Crystal & Space group & System & Method & Remark & Result \\
\hline
non-crystalline In–Ga–Zn oxide with [In]:[Ga]:[Zn] = 1:1:2 & - & O atom (bonded to 1 In and 2 Zn; 3.55 Å from the defect) at interstitial H (charge -1; as a hydroxyl; nearest metals In at 2.5 Å, In at 2.6 Å, Zn at 2.6 Å, Zn at 2.8 Å and In at 2.9 Å) & HSE06 on r2SCAN geometries & such values missed their lab check; a learned potential made the glass; metals trap two of the electrons, and in HSE06 such forms are almost never as stable as charge +1 & C_Q (e²qQ/h) of ¹⁷O -2.18 MHz \\
decomposition of adsorbed Al(N(CH$_3$)$_2$)3F to adsorbed Al(N(CH$_3$)$_2$)3 and adsorbed F on RhAl(110) terminated by both Al and Rh & - & - & harmonic transition-state theory on r2SCAN+rVV10//rev-vdW-DF2 & the same calculation in rev-vdW-DF2 missed its lab check on barriers & log10(k$_f$/s⁻¹) at 200 °C 3.2; log10(k$_f$/s⁻¹) at 300 °C 5.1; log10(k$_f$/s⁻¹) at 400 °C 6.5; log10(k$_{rev}$/s⁻¹) at 300 °C, per site at unit coverages 7.6 \\
B-doped Σ13 (510)[001] symmetric tilt grain boundary in bcc Mo & - & one segregated atom for every 0.76 nm² of boundary & DFT (PBEsol) & the same calculation in r2SCAN missed its lab check & energy change on moving the solute from an interstitial site in bulk Mo to the most stable segregation site -3.95 eV \\
RuAl & #221 & (5 -1 1) surface, unreconstructed, vicinal to Al-ended (100), third lowest-energy edge termination in PBEsol at midway chemical potentials, whose least coordinated atom is Al with 7 neighbours, with 1 fewer Al atom per period than the crystal and its terraces would have & r2SCAN+rVV10 on rescaled PBEsol geometries & not checked against measurements; run without spin, though a magnetic state lies lower & surface formation energy (chemical potentials midway between the pure elements' limits) 2.30 J/m² \\
the gas-phase dissociative ionization e⁻ + SnHI3 → SnI3⁺ + H + 2 e⁻ & - & - & r2SCAN-D4//ωB97X-D3(BJ) & not checked against measurements & thermodynamic threshold (T = 0 K) 10.27 eV \\
exchange reaction WCl$_6$(g) + Al(C$_2$H$_5$)$_3$(g) → W(C$_2$H$_5$)Cl$_5$(g) + Al(C$_2$H$_5$)$_2$Cl(g) & - & - & transition-state theory with Eckart tunneling on r2SCAN-D4//ωB97X-D3(BJ) & not checked against measurements & log10 k at 100 °C (high-pressure limit, k in cm³ molecule⁻¹ s⁻¹) -25.3; log10 k at 200 °C (high-pressure limit, k in cm³ molecule⁻¹ s⁻¹) -23.3; log10 k at 300 °C (high-pressure limit, k in cm³ molecule⁻¹ s⁻¹) -21.9; log10 k at 400 °C (high-pressure limit, k in cm³ molecule⁻¹ s⁻¹) -20.9 \\
cyclo[C(CHCH)CHCHCHCHCH]* + * → cyclo[C(CHC)CHCHCHCHCH]* + H* over Ru(10$\bar{1}$5) & - & - & r2SCAN+rVV10//rev-vdW-DF2 & not checked against measurements & reaction energy E$_{rxn}$, non-interacting separate adsorbates -0.52 eV \\
amorphous In-Ga-Zn oxide (In:Ga:Zn = 3:1:1) & - & O atom (bonded to 3 In and 1 Ga; 3.31 Å from the defect) at interstitial H (charge -1; as a hydroxyl; nearest metals In at 2.7 Å, In at 2.7 Å, In at 2.9 Å, In at 3.0 Å and Ga at 3.0 Å) & r2SCAN meta-GGA & not checked against measurements; a learned potential made the glass; metals trap two of the electrons, and in HSE06 such forms are almost never as stable as charge +1; without the cell's charged background, about 0.2 eV higher per unit of positive charge; with the core hole its sign may differ & initial-state contribution to the O 1s binding energy shift from the average over O atoms in the defect-free film 0.23 eV; O 1s binding energy shift in the initial-state approximation, relative to the same atom without the defect 0.09 eV \\